First-principles data

[PET-OMAD-S (machine-learned potential)] Sc5RhCu4 in P4/mmm (remark: without LO-TO splitting): highest-frequency Γ mode without LO–TO splitting = 259 cm-1
[BLYP+D3(BJ)] orthorhombic B2GaIn4P7 in Imm2, (010)-plane biaxial strain: +1%: computed band gap = 0.39 eV
[HSE06 hybrid DFT] orthorhombic GaInN5Sc3 in Imm2, ε_biax = -4.5% in the (001) plane, all other strains zero: computed band gap = 1.84 eV
[evGW@r²SCAN] trigonal Al6AsP3Sb2 in P3m1, in the Ga6P3AsSb2 lattice: computed smallest valence-to-conduction band gap at the same k-point = 1.707 eV
[r2SCAN meta-GGA] monoclinic AgAu3Pd4V4 in C2: density of electronic states g(E) within roughly 0.4 eV on either side of the Fermi level = 0.842 states/eV per atom, spin polarisation near the Fermi level = 42.16 %, maximum local spin moment = 1.724 μ_B
[PBEsol+SOC] cubic UV2 in Fd-3m, +4.5% axial strain along [001] at fixed cross-section: density of electronic states g(E) within roughly 0.2 eV on either side of the Fermi level = 2.032 states/eV per atom, strain energy per atom = 22.58 meV per atom, uniaxial stress (+ tensile, − compressive) = 9.547 GPa
[DFT (PBEsol)] hexagonal CCoN2 in P63/mmc: density of electronic states g(E) within roughly 0.2 eV on either side of the Fermi level = 0.359 states/eV per atom
[r2SCAN meta-GGA] orthorhombic Ge2HfNi4Si2Zr2 in Immm: bulk modulus B_0 = 174 GPa
[r2SCAN meta-GGA] orthorhombic CdCu2SiTe4 in Ama2: computed band gap = 0.53 eV
[HSE06 hybrid DFT] rhombohedral Ba2O6TeZn in R-3m: volume = 14.1 A^3/atom
[r2SCAN meta-GGA] tetragonal Al4InPSb4 in I-4, P = 1 GPa: orientationally averaged effective hole mass (harmonic average) = 0.246 m₀, VRH shear modulus G = 33.54 GPa, Young's modulus (Voigt–Reuss–Hill average) = 85.49 GPa, elastic stiffness coefficient c11 = 101.0 GPa, elastic stiffness coefficient c12 = 40.58 GPa
[DFT (PBEsol)] monoclinic CGeSi4Sn2 in Pm, P = 1.5 GPa: density of electronic states g(E) within roughly 0.2 eV on either side of the Fermi level = 0.133 states/eV per atom
[r2SCAN meta-GGA] monoclinic AlCu2Se4Tl in C2: ΔE relative to the I-42m configuration = 3.385 meV per atom
[DFT (PBEsol)] Cr2B3 in Cmcm: density of electronic states g(E) within roughly 0.2 eV on either side of the Fermi level = 0.632 states/eV per atom
[sX-LDA] cubic Pd2SbSc in Fm-3m: density of electronic states g(E) within roughly 0.2 eV on either side of the Fermi level = 0.205 states/eV per atom, mean Fermi speed = 6.281 10⁵ m/s
[PET-OMAD-S (machine-learned potential)] D022 Al3Nb, (110)-plane biaxial strain: +2%: strain energy per atom = 10.36 meV per atom, average in-plane normal stress (+ tensile, − compressive) = 5.181 GPa
[DFT-LDA] monoclinic Al4S4SeTe in C2/m, in the Ga4S4SeTe lattice: density of electronic states g(E) within roughly 0.2 eV on either side of the Fermi level = 0.224 states/eV per atom
[r²SCAN+D3(BJ)] trigonal HfSe2Te2V in P3m1: theoretical density = 6.980 g/cm^3, mean NN distance = 2.671 Å, lattice parameter along the a axis = 3.719 Å, avg. NN distance at the V site (6 neighbors) = 2.641 Å
[DFT (PBEsol)] cubic Gd3SSn in Pm-3m: volume = 27.2 A^3/atom
[r2SCAN meta-GGA] monoclinic AsNb2P in Cm: lattice parameter along the a axis = 12.11 Å, lattice constant b = 3.401 Å, c-axis lattice parameter = 10.17 Å, theoretical density = 7.235 g/cm^3, mean NN distance = 2.561 Å, β (conventional cell) = 106.3 degrees
[PET-OMat-S (machine-learned potential)] TaPd9Ga2 in I4/mmm, I4/mmm order with 67% unlike pairs: enthalpy of formation = -0.49 eV per atom
[rMS-RPBEl] hexagonal As2Ba2CuNi in P-6m2: computed band gap = 0.00 eV
[r2SCAN meta-GGA] tetragonal AlInN2Ti6 in P4/mmm: volume = 14.3 A^3/atom
[N12] trigonal CeMgP2Pd2 in P-3m1, in the MgCeNi2P2 lattice (remark: doubtful: it relaxed to a cell whose proportions differ from the given one's by over 8%): computed band gap = 0.15 eV
[WC] rhombohedral NiO2Zn in R3m, ↑↑ spin arrangement: density of electronic states g(E) within roughly 0.4 eV on either side of the Fermi level = 0.498 states/eV per atom, spin polarisation near the Fermi level = -82.42 %, maximum local spin moment = 1.553 μ_B
[r2SCAN meta-GGA] monoclinic Ba2La2O5 in P21/c, (001)-plane biaxial strain: +0.75%: volume = 18.3 A^3/atom
[HSE06 hybrid DFT] orthorhombic Ga2N4ScY in Pmm2: computed smallest valence-to-conduction band gap at the same k-point = 3.259 eV
[DFT (PBEsol)] trigonal Co8Nb3Ti in P3m1: computed band gap = 0.00 eV
[HSE06+BSE] CsNaBr2 in P4/nmm, -0.75% biaxial strain in the (001) plane: BSE refractive index at 589 nm = 1.833
[r2SCAN meta-GGA] monoclinic Al3GaIr2Zr2 in Cm, ε_biax = +3% in the (010) plane, all other strains zero: mean NN distance = 2.619 Å, shortest Ga nearest-neighbour distance = 2.589 Å, largest Ga–ligand distance in the first coordination shell = 3.248 Å
[PBE0] orthorhombic Al4As3Ga4P5 in Pmm2, P = 4 GPa: computed smallest valence-to-conduction band gap at the same k-point = 2.773 eV, median energy of optical transitions = 6.053 eV
[SevenNet-l3i5 (machine-learned potential)] orthorhombic Cu3NiRu in Imm2: VRH shear modulus G = 51.74 GPa, Young's modulus (Voigt–Reuss–Hill average) = 142.0 GPa, Poisson's ratio (Voigt–Reuss–Hill average) = 0.372, speed of sound (longitudinal, polycrystalline) = 5.155 km/s, aggregate shear-wave velocity V_S = 2.324 km/s, Debye temperature from elastic constants = 339.4 K